First-principles data

- W2S2TeSe [Imm2]: rev-vdW-DF2 average volume per atom 20 Å3/atom
- Cs2NaMnH6(11-20) slab [P-3m1], 6.2-Å-thick slab: HSE06 calculated VBM–CBM gap 1.7 eV
- Cd4ZnSeTe4(100) slab [I-4m2], 6.7-Å-thick slab: optPBE-vdW (remark: doubtful: it includes the strain energy of another functional's geometry) surface energy per unit area 0.3 J m⁻²
- ScCo2In [P4/mmm]: HSE06 density of states N(E) averaged over approximately E_F ± 0.4 eV 0.237 states/eV per atom